Computed values

HSE06 run on chalcopyrite CuAlSe2 (I-42d), +2.25% uniaxial strain along [110], other dimensions held finished: lowest q = 0 optical phonon frequency ν_opt (minus sign if imaginary) = 62.53 cm^-1
r2SCAN run on Pd2 Sr1 Zr1 (P4/mmm) finished: lowest q = 0 optical phonon frequency ν_opt (minus sign if imaginary) = 61.95 cm^-1